Formula & Space group & Functional & Formation energy from the elements [eV per atom] \\
\hline
Mo3RuCo2Si3 & P3m1 & MACE-MPA-0 (machine-learned potential) & -0.03 \\
Ta3Ti3In2 & I4mm, tetragonal & PET-OMAD-S (machine-learned potential) & 0.02 \\